Calculations on Ba4PI2Br3 in Cm with PBEsol yield a formation energy of -1.95 eV per atom.
Calculations on ordered Cs0.2Rb0.8I in Immm with r2SCAN+D3(BJ)-ATM yield a formation energy of -1.92 eV per atom.
Calculations on ordered AlSb0.75As0.25 in Pm-3m with HSE06 yield a formation energy of -0.01 eV per atom.
With MACE-MPA-0 (machine-learned potential), we obtain for Hg5S4Te in P3m1 a formation energy of -0.12 eV per atom.
Calculations on InAl4P3As2 in R3m with PET-OMAD-S+D3(BJ) (machine-learned potential) yield a formation energy of -0.37 eV per atom.
With r2SCAN+D3(BJ), we obtain for Ge1 S2 Sn1 Te2 in P3m1 a formation energy of -0.24 eV per atom.
With PBEsol, we obtain for Al2 C2 Hf3 Zr1 in P3m1 a formation energy of -0.73 eV per atom.
Calculations on Cl4 Cs1 K1 Li2 in Cmmm with HSE06 yield a formation energy of -1.75 eV per atom.
With PBEsol, we obtain for K3MoO3F3 in R3 a formation energy of -2.50 eV per atom.
With r²SCAN, we obtain for ordered K0.4Li0.6I in C2/m a formation energy of -1.63 eV per atom.
With HSE06, we obtain for LaAgCdSb2 in P3m1 a formation energy of -0.69 eV per atom.
With SCAN+rVV10, we obtain for Au1 H1 Te1 in P-1 a formation energy of -0.06 eV per atom.
Calculations on Cd6TeSe5 in P31m with PBEsol yield a formation energy of -0.53 eV per atom.
Calculations on La1 S1 Te1 Tl1 in R3m with PET-MAD-S 1.6 (machine-learned potential) yield a formation energy of -1.57 eV per atom.
With PET-OMat-S (machine-learned potential), we obtain for CdPt5Sb in P4/mmm a formation energy of -0.25 eV per atom.
Calculations on ordered Sn2.5Si1.5Pb in R3m with PBEsol yield a formation energy of 0.26 eV per atom.